Simulation summary

| formula | symmetry | case | functional | remark | result | experiment |
|---|---|---|---|---|---|---|
| B1 In1 N1 Sb1 | P3m1 | +0.75% (11-20) biaxial strain | r2SCAN meta-GGA | - | total DOS at the Fermi energy 0.138 states/eV per atom | - |
| HfCr2 | Fd-3m | - | DFT (PBE) | - | total DOS at the Fermi energy 0.603 states/eV per atom | - |
| Re2 Sn1 V1 | Ama2 | - | DFT (PBE) | - | total DOS at the Fermi energy 0.847 states/eV per atom | - |
| Cu7 Zn1 | P2/m | biaxially strained by +1.6% in the (001) plane, cell otherwise fixed | PW91 | - | total DOS at the Fermi energy 0.289 states/eV per atom | - |
| Ge2 Ni1 Pt5 Si2 | Cm | -2% (001) biaxial strain | DFT (PBE) | - | total DOS at the Fermi energy 0.344 states/eV per atom | - |
| SnGe | P63/mmc | at 4.5 GPa | r2SCAN meta-GGA | doubtful | total DOS at the Fermi energy 0.509 states/eV per atom | - |
| corundum-type Ti2O3 | R-3c | - | r2SCAN meta-GGA | - | total DOS at the Fermi energy 0.338 states/eV per atom | - |
| MnS (manganese sulfide) | P6₃/mmc | shear strain of +3.38% between the [1-100] and [0001] directions | DFT (PBEsol) | - | total DOS at the Fermi energy 0.048 states/eV per atom; maximum local spin moment 3.890 Bohr magnetons | unstrained MnS (α, Fm-3m): ordered moment 5 μB (for Mn, low temperature, neutron diffraction) |
| Ge2 Si3 Sn3 | R3m | at p = 1.5 GPa | DFT (PBEsol) | - | total DOS at the Fermi energy 0.038 states/eV per atom | - |
| Pd3 Pt1 | P-6m2 | at p = 2 GPa | DFT (PBEsol) | doubtful | total DOS at the Fermi energy 2.156 states/eV per atom | - |
| Mo1 Ti1 | Cmmm | at p = 16 GPa | DFT-LDA | - | total DOS at the Fermi energy 0.932 states/eV per atom; average v_F 5.598 10⁵ m/s | - |
| PrN (praseodymium nitride) | Fm-3m | - | LDA+SOC | - | total DOS at the Fermi energy 4.867 states/eV per atom; average v_F 0.505 10⁵ m/s; maximum local spin moment 1.698 Bohr magnetons | - |
| Ca1 Co1 O2 | P4/mmm | -1.6% axial strain in the [100] direction | BLYP+U | - | total DOS at the Fermi energy 0.290 states/eV per atom; average v_F 4.097 10⁵ m/s; spin polarization around the Fermi energy -64.83 %; maximum local spin moment 2.378 Bohr magnetons | - |
| InBi (indium bismuthide) | Pmmn | -1% (001) biaxial strain | r2SCAN+D4 | - | total DOS at the Fermi energy 0.386 states/eV per atom | - |
| cubic tantalum carbide | - | +0.75% axial strain in the [111] direction | DFT-LDA | - | total DOS at the Fermi energy 0.324 states/eV per atom; average v_F 9.451 10⁵ m/s | - |
| L10 NiFe | P4/mmm | at 15 GPa | DFT (PBEsol) | - | total DOS at the Fermi energy 0.586 states/eV per atom; average v_F 4.762 10⁵ m/s; spin polarization around the Fermi energy -13.26 %; maximum local spin moment 2.381 Bohr magnetons | Fe0.5Ni0.5 (alloy, Fm-3m) at ambient pressure: ordered moment 2.6 μB (for Fe, neutron diffraction and magnetometry) |
| Ca2 O6 Ti1 V1 | P4/mmm | - | DFT (PBE) | doubtful | total DOS at the Fermi energy 0.274 states/eV per atom; maximum local spin moment 0.387 Bohr magnetons | - |
| O3 Pb1 Ru1 | Pm-3m | at p = 5 GPa | RPBE | - | total DOS at the Fermi energy 0.490 states/eV per atom; spin polarization around the Fermi energy -10.34 %; maximum local spin moment 1.115 Bohr magnetons | - |
| Ag1 Au1 Cd2 | Pmm2 | - | r2SCAN meta-GGA | - | total DOS at the Fermi energy 0.241 states/eV per atom; average v_F 14.07 10⁵ m/s | - |
| Mn1 Ni1 Pb2 Y2 | P-4m2 | - | RPBE | - | total DOS at the Fermi energy 0.510 states/eV per atom; spin polarization around the Fermi energy -32.95 %; maximum local spin moment 3.823 Bohr magnetons | - |
| Mn₄N (tetramanganese nitride) | Pm-3m | - | r2SCAN+rVV10 | - | total DOS at the Fermi energy 0.922 states/eV per atom; spin polarization around the Fermi energy -65.29 %; maximum local spin moment 3.914 Bohr magnetons | ordered moment 3.9 μB (for Mn, corner site, neutron diffraction) |
| TiGe₂ (titanium digermanide) | Immm | - | r2SCAN+D3(BJ) | - | total DOS at the Fermi energy 0.510 states/eV per atom; average v_F 6.344 10⁵ m/s | - |
| NbGe₂ (niobium digermanide) | I4/mmm | initial space group: Immm | DFT (PBE) | - | total DOS at the Fermi energy 0.312 states/eV per atom; average v_F 7.110 10⁵ m/s; relative total energy (Fddd phase taken as zero) 32.23 meV per atom | - |
| C2 W1 Zr1 | P4/mmm | in the unit cell of ZrTaC₂ | DFT (PBEsol) | - | total DOS at the Fermi energy 0.378 states/eV per atom; average v_F 7.163 10⁵ m/s; shear modulus (VRH average) 184.1 GPa; aggregate Young's modulus Y (VRH) 446.6 GPa; single-crystal elastic constant C11 485.6 GPa; single-crystal elastic constant C12 197.5 GPa | - |
| Co1 Mg1 O2 | R-3m | - | DFT (PBEsol) | - | total DOS at the Fermi energy 0.682 states/eV per atom; average v_F 1.436 10⁵ m/s; spin polarization around the Fermi energy -100 %; maximum local spin moment 2.501 Bohr magnetons | - |
| C4 Sc1 Sr1 | C2/m | - | r2SCAN meta-GGA | - | total DOS at the Fermi energy 0.179 states/eV per atom | - |
| Cd1 Ge1 Se2 | I4/mcm | - | rev-vdW-DF2 | - | total DOS at the Fermi energy 0.440 states/eV per atom | - |
| Mo1 O4 W1 | Cmmm | -1.5% axial strain in the [010] direction | DFT (PBE) | - | total DOS at the Fermi energy 0.315 states/eV per atom; total energy per atom referenced to zero strain 4.878 meV per atom; longitudinal stress in uniaxial tension (+) or compression (−) -9.232 GPa | - |
| Nb2 S5 | Cmmm | - | r2SCAN meta-GGA | - | total DOS at the Fermi energy 0.654 states/eV per atom | - |
| WSeO6 | P4/mmm | at 3 GPa | vdW-DF-cx | - | total DOS at the Fermi energy 0.287 states/eV per atom | - |
| awaruite (FeNi₃) | - | +0.5% axial strain in the [001] direction | r2SCAN meta-GGA | - | total DOS at the Fermi energy 0.624 states/eV per atom; spin polarization around the Fermi energy -58.67 %; maximum local spin moment 3.187 Bohr magnetons; total energy per atom referenced to zero strain 0.126 meV per atom; longitudinal stress in uniaxial tension (+) or compression (−) 0.823 GPa | unstrained FeNi3 (Cu3Au type (L1_2), Pm-3m): ordered moment 2.97 μB (for Fe, 298 K, neutron diffraction and magnetization) |
| O4 Ti1 W1 | Cmmm | - | r2SCAN meta-GGA | - | total DOS at the Fermi energy 0.609 states/eV per atom | - |